crystal & space group & case & theory & remark & result \\
\hline
the reaction Al(N(CH3)2)* → Al* + N(CH3)2* on Al/Rh-terminated RhAl(110) precovered with 15.8 Al per nm² & - & 1.01 nm² cell & harmonic transition-state theory on r2SCAN+rVV10//rev-vdW-DF2 & the same calculation in rev-vdW-DF2 missed its lab check on clean surfaces' barriers; the surface itself rearranges & log10(k$_{1}$/s⁻¹), forward step, T = 200 °C 6.8; log10(k$_{1}$/s⁻¹), forward step, T = 300 °C 8.0; log10(k$_{1}$/s⁻¹), forward step, T = 400 °C 8.8; log10 of the reverse rate constant in s⁻¹ at 300 °C, per site at unit coverages 12.5 \\
O vacancy plus N close to the interface between amorphous SiO$_{2}$ and β-phase Ga$_{2}$O$_{3}$($\bar{2}$01) & - & 1.0 Å into the β-Ga2O3 from interface 1 & hybrid DFT (HSE06) & one site in one model; this method missed its lab check & isotropic O-17 hyperfine coupling constant of the atom with the largest spin density, charge state +1 -23.1 MHz \\
hydroxylated rutile SnO$_{2}$(110) with 4.7 terminal and 4.7 bridging OH groups per nm² & - & reaction OH* + H2O2 → OOH* + H2O (surface group's replacement), 1.29 nm² cell & HSE06-D3(BJ)//r2SCAN+rVV10 & not checked against measurements; a lower path may exist; sensitive to the slab's thickness & activation barrier relative to the adsorbed state 1.25 eV; transition state energy with respect to the isolated reactants 0.64 eV; reverse activation energy from the adsorbed products 1.13 eV \\
Mo & Im$\bar{3}$m, No. 229 & pair of substitutional silicon (replacing molybdenum) and interstitial carbon atoms, 108-site supercell, 2.40 Å apart, sharing no host neighbours, C beside 5 Mo & DFT (r2SCAN) & - & minimum C-Mo distance 1.93 Å \\
amorphous TiSi$_{2}$O$_{6}$ network & - & one Ne atom, at one cell's bottleneck, in a ring of 3 Ti, 4 Si and 7 O atoms, centred 2.04 Å from the nearest atom of the undisturbed glass, closest contact Ne to O 2.32 Å & transition-state theory on r2SCAN+rVV10 & not checked against measurements; a learned potential made the glass; uncertain by an order of magnitude or more; a real film may be far more permeable & decimal logarithm of the permeability P (mol m⁻¹ s⁻¹ Pa⁻¹) of that simulation cell in the dilute-gas limit at 25 °C -20.2; decimal logarithm of the permeability P (mol m⁻¹ s⁻¹ Pa⁻¹) of that simulation cell in the dilute-gas limit at 200 °C -17.8; decimal logarithm of the permeability P (mol m⁻¹ s⁻¹ Pa⁻¹) of that simulation cell in the dilute-gas limit at 400 °C -16.5; decimal logarithm of the permeability P (mol m⁻¹ s⁻¹ Pa⁻¹) of that simulation cell in the dilute-gas limit at 900 °C -15.3 \\
ligand-exchange pathway from IrH$_{2}$F$_{4}$ + AlH$_{3}$ to IrH$_{3}$F$_{3}$ + AlH$_{2}$F in the gas phase & - & - & PBE0-D3(BJ)//ωB97X-D3(BJ) & not checked against measurements; a species has a lower, rearranged form; strong spin-orbit coupling is left out; a species is a high-lying quartet, not what would really form & ΔH of reaction at 298 K -122.2 kJ mol⁻¹ \\
amorphous In-Ga-Zn oxide (In:Ga:Zn = 1:1:4) & - & O atom (neighbours Ga at 1.84 Å (which has 4 O), Ga at 1.85 Å (3 O), Zn at 1.95 Å (4 O); 2.91 Å from the defect) at an O vacancy with one H 2.5 Å away (charge 0; as H on metal; the missing O was bonded to 1 In, 1 Ga and 2 Zn; the metals nearest to the vacant site are Ga at 1.8 Å, Zn at 2.1 Å, In at 2.4 Å, Zn at 2.5 Å and Ga at 3.3 Å) & DFT (r2SCAN) & a learned potential made the glass; this form is never the stable one in HSE06 & integrated s spin density within the atom's PAW sphere 0.003 electrons; on-site p spin magnetisation within the PAW radius 0.059 electrons \\
monoclinic HfO$_{2}$ & P2$_{1}$/c, No. 14 & zirconium incorporated on the hafnium sublattice complexed with tungsten incorporated on the hafnium sublattice, charge +1, spin 1/2, about C1 symmetry, nucleus: O with 1 W at 1.91 Å and 2 Hf at 2.15 to 2.19 Å, 1.91 Å from the atom with the most spin & DD-PBE0 on HSE06 geometries & - & Fermi contact hyperfine coupling a$_{iso}$ of ¹⁷O 3.50 MHz; ¹⁷O anisotropic HFCC A$_{aniso}$ (A∥ = A$_{iso}$ + 2A_aniso) -5.94 MHz; ¹⁷O C$_{Q}$ 2.67 MHz; Voronoi spin population of the atom 0.030 electrons \\
α-cristobalite SiO$_{2}$(101) surface with 4.9 single silanol groups/nm² & - & reaction Zn-O-H* + LaCp3 → Zn-O-La(C5H5)2* + CpH (next cycle's ligand exchange; following O-H* + ZnMe2 → O-ZnMe* + CH4 and then O-ZnMe* + H2O → O-Zn(OH)* + CH4; the grafted Zn is bonded to one O and one OH of the surface), 1.63 nm² cell & r2SCAN+rVV10 & - & calculated initial band gap E$_{g}$ of the thin slab with its surface states 5.60 eV \\
reaction Ru(CH2CHCHCH2)(PhEt)* → Ru(CH2CHCHCH)(PhEt)* + H* on Ru(10-15) precovered with 1.2 PhEt per nm² & - & 1.69 nm² cell, PhEt: ethylbenzene & RPBE//rev-vdW-DF2 & it binds differently on the clean surface & E$_{TS}$(covered) − E$_{TS}$(clean), both relative to the gas phase -0.36 eV \\
zircon-type HfSiO$_{4}$ & - & titanium incorporated on the hafnium sublattice complexed with phosphorus incorporated on the silicon sublattice, in its lowest form at each charge & hybrid DFT (HSE06) & not checked against measurements & Ω$_{rel}$ at q = 0 -3.6 Å^3 \\
FE-phase HfO$_{2}$ (Pca21) with [La] = 6.25% of cation sites, compensating [V_O] = 1.56% of O sites and the dopants filling consecutive cation c-planes one by one & - & stress-free, Hf30La2O63 cell & hybrid DFT (HSE06) & not checked against measurements & calculated electronic band gap (counting any defect levels) 4.80 eV \\
beta-Si3N4 & P63/m & interstitial P, charge +2, 1 unpaired electron, no free-carrier scattering, 1e20 defects/cm³, averaged over directions & PBEsol (partly with r2SCAN force constants) + T-matrix and Boltzmann transport & the same calculation in r2SCAN missed its lab check on dopants that give free carriers; the defect's scattering is probably a little low; leaves out scattering by the defect's spin or reorientation; this method makes the pure crystal's conductivity far too high & 200 K lattice thermal conductivity 119 W/mK; 400 K lattice thermal conductivity 66.7 W/mK; 600 K lattice thermal conductivity 46.7 W/mK \\
amorphous In-Ga-Zn-O (In:Ga:Zn = 5:1:6) & - & Zn atom (bonded to 4 O; 2.45 Å from the defect) at interstitial H (charge +1; as a hydroxyl; nearest metals Zn at 2.4 Å, Zn at 2.4 Å, In at 2.6 Å, Ga at 2.7 Å and In at 2.9 Å) & LAK on r2SCAN geometries & such values missed their lab check; a learned potential made the glass & ⁶⁷Zn quadrupolar coupling constant C_Q -15.4 MHz \\
model 3 of the SiO$_{2}$/Si(001) interface & - & Si atom (bonded to 1 H at 1.51 Å and 3 Si at 2.35 Å; bonded to the added H; 5.0 Å into the Si from the interface) at a Si vacancy with added 3 H (charge -1; 3.3 Å into the Si from the interface) in a stack & r2SCAN ΔSCF on HSE06 geometries & atoms' shifts narrowly missed their lab check; one small model of the interface; the frozen core made Si's shifts 12% too large in test molecules & Si 2p CLS vs. the same atom with the defect absent -0.54 eV \\
3C-SiC & F$\bar{4}$3m, No. 216 & rhenium incorporated on the silicon sublattice, charge +1, 2 unpaired electrons, no free-carrier scattering, 1e20 defects/cm³ & PBEsol (partly with r2SCAN force constants) + T-matrix and Boltzmann transport & the same calculation in r2SCAN missed its lab check on dopants that give free carriers; the defect's scattering is probably a little low; leaves out scattering by the defect's spin or reorientation & phonon thermal conductivity at 300 K with mean free paths limited to 20 nm by boundary scattering 29.5 W/mK; phonon thermal conductivity at 300 K with mean free paths limited to 100 nm by boundary scattering 63.5 W/mK; phonon thermal conductivity at 300 K with mean free paths limited to 1000 nm by boundary scattering 95.9 W/mK \\